Simulation summary

r2SCAN+U shifted to the HSE06 gap gives PbFe$_2$F$_8$ (I$\bar{4}$2m, no. 121) a refractive index in the long-wavelength limit of 1.68, a high-frequency relative permittivity of 2.83, an index of refraction at 589 nm of 1.72, a long-wavelength Δn of 0.012, a refractive-index anisotropy at 589 nm of 0.012 and an Abbe value of 29.

r2SCAN shifted to the HSE06 gap with spin–orbit coupling gives Rb$_2$Pb$_2$Ti$_2$O$_7$ (P$\bar{3}$m1, no. 164) a refractive index in the long-wavelength limit of 1.93, a high-frequency relative permittivity of 3.71, an index of refraction at 589 nm of 1.99, a long-wavelength Δn of 0.093, a refractive-index anisotropy at 589 nm of 0.113 and an Abbe value of 21.

r2SCAN+U+rVV10 shifted to the HSE06 gap gives K$_2$NaMnCl$_6$ (I4/m, no. 87) a refractive index in the long-wavelength limit of 1.79, a high-frequency relative permittivity of 3.22, an index of refraction at 589 nm of 1.66, a long-wavelength Δn of 0.138, a refractive-index anisotropy at 589 nm of 0.782 and a threshold energy for direct absorption of 1 per micrometer of 2.00 eV.

r2SCAN+rVV10 shifted to the HSE06 gap predicts that CsKAsP$_2$ (Fmmm, no. 69) has a refractive index in the long-wavelength limit of 2.64, a high-frequency relative permittivity of 6.95, an index of refraction at 589 nm of 2.75, a long-wavelength Δn of 0.741, a refractive-index anisotropy at 589 nm of 1.695 and a threshold energy for direct absorption of 1 per micrometer of 1.61 eV.

r2SCAN+rVV10 shifted to the HSE06 gap gives WTeSe (P-3m1) a refractive index in the long-wavelength limit of 3.69, a high-frequency relative permittivity of 13.6, an index of refraction at 589 nm of 4.34, a long-wavelength Δn of 0.744, a refractive-index anisotropy at 589 nm of 1.105 and a threshold energy for direct absorption of 1 per micrometer of 1.54 eV.

r2SCAN+U shifted to the HSE06 gap gives LiNiF$_4$ (P2$_1$/c, no. 14) a refractive index in the long-wavelength limit of 1.73, a high-frequency relative permittivity of 2.98, an index of refraction at 589 nm of 1.80, a long-wavelength Δn of 0.100, a refractive-index anisotropy at 589 nm of 0.102 and an Abbe value of 10.

r2SCAN shifted to the HSE06 gap predicts that SrTiGeO$_5$ (C2/c, no. 15) has a refractive index in the long-wavelength limit of 1.98, a high-frequency relative permittivity of 3.93, an index of refraction at 589 nm of 2.04, a long-wavelength Δn of 0.171, a refractive-index anisotropy at 589 nm of 0.200 and an Abbe value of 25.

r2SCAN shifted to the HSE06 gap gives Rb3Ga2F9 (P63/mmc) a refractive index in the long-wavelength limit of 1.42, a high-frequency relative permittivity of 2.01, an index of refraction at 589 nm of 1.42, a long-wavelength Δn of 0.007, a refractive-index anisotropy at 589 nm of 0.007 and an Abbe value of 100.